First-principles data

Q: What does r2SCAN, from the optical spectrum give for Sr4PtCu3 (space group Pmm2)?
A: The Drude plasma frequency is 3.56 eV.

Q: What does r2SCAN+rVV10, from the optical spectrum give for YFe2Si2 (space group I4/mmm)?
A: The Drude plasma frequency is 3.95 eV.

Q: What does r2SCAN, from the optical spectrum give for Sr4NiZn3 (space group Pmm2)?
A: The Drude plasma frequency is 3.53 eV.

Q: What does r2SCAN, from the optical spectrum give for Nb5W3 (space group P4/mmm)?
A: The Drude plasma frequency is 7.19 eV.

Q: What does r2SCAN, from the optical spectrum give for Pr2Zn3Ge6 (space group Cmcm)?
A: The Drude plasma frequency is 2.96 eV.

Q: What does r2SCAN, from the optical spectrum give for ZrNbSb (space group I4/mmm)?
A: The Drude plasma frequency is 3.43 eV.

Q: What does r2SCAN, from the optical spectrum give for Pd5SnTe2 (space group I4/mmm)?
A: The Drude plasma frequency is 3.24 eV.

Task: estimate the r2SCAN, from the optical spectrum result for Tb4Zn3Al (space group Im-3m).
Answer: Drude plasma frequency 3.85 eV

Q: What does r2SCAN, from the optical spectrum give for Ti2In2N (space group R-3m)?
A: The Drude plasma frequency is 3.78 eV.

Q: What does r2SCAN, from the optical spectrum give for Ba2YCu2CoO7 (space group Pmmm)?
A: The Drude plasma frequency is 3.45 eV.

Q: What does r2SCAN, from the optical spectrum give for Zr4TiN5 (space group R-3m)?
A: The Drude plasma frequency is 7.32 eV.

Task: estimate the r2SCAN, from the optical spectrum result for La4Pb2O (space group I4/mmm).
Answer: Drude plasma frequency 2.16 eV